Computed values

Within r²SCAN+rVV10, wurtzite GaN with Mg on 4.17% of the cation sites and Zr on 4.17% of the cation sites (stress-free, one quasi-random Ga44Mg2Zr2N48 cell) (remark: not checked against measurements) is found to have an a-axis length of 3.202 Å and a cell length c of 5.189 Å.

Within r²SCAN, a hydrogen–silicon defect pair (H_i–Si_Ga) in wurtzite gallium mononitride (charge 0, Cs symmetry, local vibrational mode: the 4th highest of 11) (remark: may lie within the host's longitudinal optical band) is found to have a harmonic wavenumber of 764 cm-1, an ω_harm (defect ²⁸Si → ³⁰Si) of 759 cm-1 and a harmonic frequency ω with nitrogen-15 substituted for one nitrogen-14 atom at a distance of 1.82 Å from the defect's silicon of 758 cm-1.